[r2SCAN] NiNbO4(100) in I4_1md: IP = 7.37 eV
[r²SCAN+rVV10] Cd4BeS5(210) in I-4: IP = 6.35 eV
[r2SCAN] Na3BeAlSi2O8(011) in P2_12_12: IP = 5.73 eV
[r2SCAN] NaTi8O13 in R-3, (21-34) surface: IP = 3.08 eV
[r²SCAN+rVV10] RbAgHfSe3(10-1) in P2_1/m: IP = 2.03 eV
[r²SCAN+rVV10] tetragonal zinc orthotitanate(110): IP = 6.16 eV
[r2SCAN] K2LiGaF6 in Fm-3m, (111) surface: IP = 7.18 eV
[r2SCAN] CuIn3P2S2 in P-4m2, (001) surface: IP = 6.29 eV